DFT results

Compound, Space group, Method, Phonon-limited resistivity at 300 K [μΩ cm]
rhombohedral ordered ScSe0.2S0.8, "R-3m, rhombohedral", r2SCAN, 48.6